Ga3AlN2P2 (Cm), (010) surface, 7.0 Å film / r2SCAN+D3(BJ) / calculated electronic band gap: 2.02 eV
As2Se3 (C2/m), two-dimensional (2D) nanosheet, 1L / r2SCAN+D3(BJ) / E_form: -0.03 eV/atom
WMoTe4, two-dimensional (2D) nanosheet / GGA-PBE / lattice constant a: 3.567 angstrom / cell parameter along the b axis: 6.180 angstrom / mean NN distance: 2.744 angstrom / thickness between the outermost atoms: 3.631 angstrom / average distance between Te and its 3 nearest neighbours: 2.745 angstrom
cubic Cs2SnBr6 / revPBE+D3(BJ) / calculated largest energy gap near the Fermi level: 2.457 eV / calculated ε(lowest unoccupied) − ε(highest occupied): 1.432 eV
In4Se3S (P3m1), substitutional iodine impurity at the sulfur site, substitution level 1/4 / LDA (remark: doubtful) / M_tot per cell: 0.001 μB / maximum local spin moment: 0.000 μB
Pd (Fm-3m), (110) facet, 5.5-Å-thick slab / SevenNet-l3i5 (machine-learned potential) / specific surface energy: 1.31 J m-2; vs experiment: Pd (fcc, Fm-3m): mean surface energy = 2.1 J/m²
Li4TiO4 (Cmcm), neutral Ti vacancy, 36-atom cell, from the pure elements / SevenNet-0 (machine-learned potential) / ΔE_f: 15.53 eV
Be3ZnS2Te2 (R3m), (11-20) facet, 9.6-Å-thick slab / vdW-DF-cx / VBM depth below vacuum: 5.50 eV